Calculated properties

Crystal, Symmetry, System, Functional, Remark, Result
hexagonal PdNi, P-6m2, -, GGA-PBE, -, lattice constant a 2.709 Å; lattice constant c 4.228 Å; density 10.21 g/cm³; mean distance to the nearest neighbour 2.630 Å; shortest distance between two atoms 2.630 Å
(11-20)-oriented α-GeTe surface, -, 4.2 Å thin film, GGA-PBEsol, doubtful: it includes the strain energy of another functional's geometry, surface energy 0.3 J/m²
(11-20)-oriented CuPt-ordered Ga2PAs surface, R3m, 9.7 Å thin film, HSE06@PBE, -, ionization energy 5.5 eV
HfSe2, -, "Sb_Se center in a sheet, biaxially strained in plane by -0.8%, doped at 1 in 24", GGA-PBEsol, -, computed widest gap near the Fermi level 0.264 eV; computed gap between filled and empty levels 0.000 eV